Simulation summary

Task: estimate the rev-vdW-DF2 result for an ordered monolayer of the carboxylic acid C12H25NO2 (R-COOH → RCOO* + ½ H2, R = 11-aminoundecyl) on bare W(110) surface (4.04 × 10¹⁴ molecules/cm², 2 per cell) (remark: this kind of calculation missed its lab check; a carboxylate has bent over, and binds through its carbon too).
Answer: film thickness from the topmost atom of the uncoated substrate to the topmost atom of the monolayer, ignoring hydrogen 13.4 Å

Task: estimate the rev-vdW-DF2 result for an ordered monolayer of the thiol C6H5F9S (R-SH → RS* + ½ H2, R = 1H,1H,2H,2H-perfluorohexyl) on bare TiN(100) (2.8 molecules per nm², 1 per cell) (remark: this kind of calculation missed its lab check).
Answer: film thickness from the topmost atom of the uncoated substrate to the topmost atom of the monolayer, ignoring hydrogen 8.4 Å

Q: What does rev-vdW-DF2 give for an ordered monolayer of the alcohol C4H10O (R-OH → RO* + H*, R = butyl, H* on a surface anion) on adsorbate-free wurtzite-structure ZnO(101̄0) (3.98 × 10¹⁴ molecules/cm², 2 per cell) (remark: this kind of calculation missed its lab check; protons moved, so the layer isn't quite the equation's product)?
A: The film thickness from the topmost atom of the uncoated substrate to the topmost atom of the monolayer, ignoring hydrogen is 4.5 Å.

Q: What does rev-vdW-DF2 give for an ordered monolayer of the thiol C10H5F17S (R-SH → RS* + H*, R = 1H,1H,2H,2H-perfluorodecyl, H* on a surface anion) on bare tetragonal SrTiO3(001), SrO-ended (1.65 × 10¹⁴ molecules/cm², 1 per cell) (remark: this kind of calculation missed its lab check)?
A: The film thickness from the topmost atom of the uncoated substrate to the topmost atom of the monolayer, ignoring hydrogen is 8.7 Å.

Task: estimate the rev-vdW-DF2 result for an ordered monolayer of the alkyne C6H10 (R-C≡CH → RCC* + ½ H2, R = butyl) on bare Ag(111) surface (3.97 × 10¹⁴ molecules/cm², 2 per cell) (remark: this kind of calculation missed its lab check).
Answer: film thickness from the topmost atom of the uncoated substrate to the topmost atom of the monolayer, ignoring hydrogen 5.5 Å

Task: estimate the rev-vdW-DF2 result for an ordered monolayer of the carboxylic acid C11H5F17O2 (R-COOH → RCOO* + ½ H2, R = 1H,1H,2H,2H-perfluorodecyl) on bare Ni(111) surface (2.75 × 10¹⁴ molecules/cm², 1 per cell) (remark: this kind of calculation missed its lab check).
Answer: film thickness from the topmost atom of the uncoated substrate to the topmost atom of the monolayer, ignoring hydrogen 13.2 Å

Task: estimate the rev-vdW-DF2 result for an ordered monolayer of the carboxylic acid C13H23F3O2 (R-COOH → RCOO* + H*, R = 12,12,12-trifluorododecyl, H* on a surface anion) on pristine AlN(101̄0) (3.24 × 10¹⁴ molecules/cm², 1 per cell) (remark: this kind of calculation missed its lab check).
Answer: film thickness from the topmost atom of the uncoated substrate to the topmost atom of the monolayer, ignoring hydrogen 12.9 Å

Task: estimate the rev-vdW-DF2 result for an ordered monolayer of the phosphonic acid C11H26NO3P (R-PO(OH)2 → RPO3H* + ½ H2, R = 11-aminoundecyl) on bare Ta(110) surface (4.35 × 10¹⁴ molecules/cm², 1 per cell) (remark: this kind of calculation missed its lab check).
Answer: film thickness from the topmost atom of the uncoated substrate to the topmost atom of the monolayer, ignoring hydrogen 15.7 Å

Q: What does rev-vdW-DF2 give for an ordered monolayer of the phosphonic acid C4H11O3P (R-PO(OH)2 → RPO3H* + ½ H2, R = butyl) on bare Ti(0001) surface (3.37 × 10¹⁴ molecules/cm², 1 per cell) (remark: this kind of calculation missed its lab check; r2SCAN+rVV10's magnetism here may be an artefact; a packing that reacted further is lower, so the layer may not last; without spin, though the layer may be magnetic)?
A: The film thickness from the topmost atom of the uncoated substrate to the topmost atom of the monolayer, ignoring hydrogen is 6.2 Å.

Task: estimate the rev-vdW-DF2 result for an ordered monolayer of the carboxylic acid C13H26O2 (R-COOH → RCOO* + ½ H2, R = dodecyl) on bare β-Mo₂N(001) (5.54 × 10¹⁴ molecules/cm², 1 per cell) (remark: this kind of calculation missed its lab check; r2SCAN+rVV10's magnetism here may be an artefact).
Answer: film thickness from the topmost atom of the uncoated substrate to the topmost atom of the monolayer, ignoring hydrogen 16.6 Å

Task: estimate the rev-vdW-DF2 result for an ordered monolayer of the amine C10H6F17N (R-NH2 → RNH2*, R = 1H,1H,2H,2H-perfluorodecyl) on bare β-Ga₂O₃(010) (2.91 × 10¹⁴ molecules/cm², 2 per cell) (remark: this kind of calculation missed its lab check).
Answer: film thickness from the topmost atom of the uncoated substrate to the topmost atom of the monolayer, ignoring hydrogen 11.9 Å

Task: estimate the rev-vdW-DF2 result for an ordered monolayer of the thiol C6H6S (R-SH → RS* + H*, R = phenyl, H* on a surface anion) on pristine RuO₂(110) (5.1 × 10¹⁴ molecules/cm², 2 per cell) (remark: this kind of calculation missed its lab check; r2SCAN+rVV10's magnetism here may be an artefact; without spin, though the layer may be magnetic).
Answer: film thickness from the topmost atom of the uncoated substrate to the topmost atom of the monolayer, ignoring hydrogen 5.1 Å

Task: estimate the rev-vdW-DF2 result for an ordered monolayer of the phosphonic acid C18H39O3P (R-PO(OH)2 → RPO3H* + ½ H2, R = octadecyl) on bare Co(0001) surface (3.17 × 10¹⁴ molecules/cm², 1 per cell) (remark: this kind of calculation missed its lab check).
Answer: film thickness from the topmost atom of the uncoated substrate to the topmost atom of the monolayer, ignoring hydrogen 15.5 Å

Q: What does rev-vdW-DF2 give for an ordered monolayer of the alcohol C4H10O (R-OH → RO* + H*, R = butyl, H* on a surface anion) on bare rutile SnO2(110) (2.33 molecules per nm², 1 per cell) (remark: this kind of calculation missed its lab check; sensitive to the slab's thickness)?
A: The film thickness from the topmost atom of the uncoated substrate to the topmost atom of the monolayer, ignoring hydrogen is 2.6 Å.

Q: What does rev-vdW-DF2 give for an ordered monolayer of the carboxylic acid C9H18O2 (R-COOH → RCOO* + ½ H2, R = octyl) on bare WC(0001), ending in W (4.55 molecules per nm², 1 per cell) (remark: this kind of calculation missed its lab check; a carboxylate has bent over, and binds through its carbon too)?
A: The film thickness from the topmost atom of the uncoated substrate to the topmost atom of the monolayer, ignoring hydrogen is 10.2 Å.

Task: estimate the rev-vdW-DF2 result for an ordered monolayer of the phosphonic acid C6H2F5O3P (R-PO(OH)2 → RPO3H* + H*, R = pentafluorophenyl, H* on a surface anion) on HfO₂(001) (monoclinic, clean surface) (1.9 × 10¹⁴ molecules/cm², 1 per cell) (remark: this kind of calculation missed its lab check; protons moved, so the layer isn't quite the equation's product; includes a rearrangement of the surface; the reference surface relaxed to a lower form).
Answer: film thickness from the topmost atom of the uncoated substrate to the topmost atom of the monolayer, ignoring hydrogen 6.5 Å

Q: What does rev-vdW-DF2 give for an ordered monolayer of the carboxylic acid C11H5F17O2 (R-COOH → RCOO* + ½ H2, R = 1H,1H,2H,2H-perfluorodecyl) on bare Pd(111) surface (3.05 × 10¹⁴ molecules/cm², 1 per cell) (remark: this kind of calculation missed its lab check; r2SCAN+rVV10's magnetism here may be an artefact)?
A: The film thickness from the topmost atom of the uncoated substrate to the topmost atom of the monolayer, ignoring hydrogen is 13.0 Å.

Q: What does rev-vdW-DF2 give for an ordered monolayer of the thiol C18H38S (R-SH → RS* + ½ H2, R = octadecyl) on pristine TiC(100) (4.29 × 10¹⁴ molecules/cm², 2 per cell) (remark: this kind of calculation missed its lab check)?
A: The film thickness from the topmost atom of the uncoated substrate to the topmost atom of the monolayer, ignoring hydrogen is 18.3 Å.

Q: What does rev-vdW-DF2 give for an ordered monolayer of the carboxylic acid C8H8O2 (R-COOH → RCOO* + H*, R = benzyl, H* on a surface anion) on clean α-Al₂O₃(0001) surface (3.41 × 10¹⁴ molecules/cm², 2 per cell) (remark: this kind of calculation missed its lab check)?
A: The film thickness from the topmost atom of the uncoated substrate to the topmost atom of the monolayer, ignoring hydrogen is 5.8 Å.

Q: What does rev-vdW-DF2 give for an ordered monolayer of the carboxylic acid C19H38O2 (R-COOH → RCOO* + ½ H2, R = octadecyl) on uncoated W₂N(001) in the tetragonal β-Mo₂N structure type (3.64 × 10¹⁴ molecules/cm², 2 per cell) (remark: this kind of calculation missed its lab check)?
A: The film thickness from the topmost atom of the uncoated substrate to the topmost atom of the monolayer, ignoring hydrogen is 18.0 Å.

Q: What does rev-vdW-DF2 give for an ordered monolayer of the alcohol C12H26O (R-OH → RO* + H*, R = dodecyl, H* on a surface anion) on clean rutile GeO₂(110) (3.74 × 10¹⁴ molecules/cm², 2 per cell) (remark: this kind of calculation missed its lab check; sensitive to the slab's thickness; protons moved, so the layer isn't quite the equation's product)?
A: The film thickness from the topmost atom of the uncoated substrate to the topmost atom of the monolayer, ignoring hydrogen is 11.4 Å.

Task: estimate the rev-vdW-DF2 result for an ordered monolayer of the sulfonic acid C10H5F17O3S (R-SO3H → RSO3* + H*, R = 1H,1H,2H,2H-perfluorodecyl, H* on a surface anion) on bare GaN(10-10) (3.04 molecules per nm², 1 per cell) (remark: this kind of calculation missed its lab check).
Answer: film thickness from the topmost atom of the uncoated substrate to the topmost atom of the monolayer, ignoring hydrogen 13.6 Å

Task: estimate the rev-vdW-DF2 result for an ordered monolayer of the thiol C6H6S (R-SH → RS* + ½ H2, R = phenyl) on bare Re(0001) (3.81 molecules per nm², 2 per cell) (remark: this kind of calculation missed its lab check; a ring has leant over, and binds through its carbons).
Answer: film thickness from the topmost atom of the uncoated substrate to the topmost atom of the monolayer, ignoring hydrogen 4.7 Å

Task: estimate the rev-vdW-DF2 result for an ordered monolayer of the phosphonic acid C6H6F9O3P (R-PO(OH)2 → RPO3H* + ½ H2, R = 1H,1H,2H,2H-perfluorohexyl) on bare Ru(0001) surface (2.27 × 10¹⁴ molecules/cm², 1 per cell) (remark: this kind of calculation missed its lab check).
Answer: film thickness from the topmost atom of the uncoated substrate to the topmost atom of the monolayer, ignoring hydrogen 8.8 Å